Calculated properties

Formula, Space group, Case, Method, Remark, Refractive index at 193 nm
orthorhombic Ga2Al2N2PAs, No. 38, periodic 1/1 multilayer, MS1, doubtful, 2.385
tetragonal Bi2InAu2Ag, No. 115, -, GGA-PBEsol, doubtful: two programs disagree under PBEsol, 0.955